Within r2SCAN+rVV10, BiSr$_{4}$AsO (I4mm, No. 107) is found to have a κ$_{L}$ along the highest-κ direction at room temperature (r2SCAN, BTE) of 2.08 W/mK.